Simulation summary

[RPBE//rev-vdW-DF2] CH2CHCHCH2O adsorbed on Ru(0001) (remark: the same calculation in rev-vdW-DF2 missed its lab check): formation energy w.r.t. CH4(g) + H2O(g) + H2(g) = 4.72 eV